Computed values

## the reactant complex of the gas-phase protolysis TaF5 + CH3C(O)OH → Ta(CH3C(O)O)F4 + HF, singlet
PW6B95-D3(BJ)//ωB97X-D3(BJ) results
remark: not checked against measurements
H(298 K) − ΣH(free reactants, 298 K): -117.8 kJ/mol